Computed values

crystal & case & theory & remark & initial-state O 1s binding energy relative to the average for oxygen in the defect-free film [eV] & O 1s binding energy shift in the initial-state approximation, relative to the same atom without the defect [eV] \\
\hline
amorphous phase of InGaZnO₄ (3 K/ps quench) & O atom (bonded to 2 In, 1 Ga and 1 Zn; 3.77 Å from the defect) at an O vacancy holding two H (charge 0; as two H on metals; the missing O was bonded to 1 In, 1 Ga and 2 Zn; nearest metals Ga at 1.9 Å, Zn at 2.2 Å, In at 2.4 Å, Zn at 2.5 Å and Ga at 3.5 Å) & r2SCAN & not checked against measurements; a learned potential made the glass; with the core hole its sign may differ & 0.66 & -0.03 \\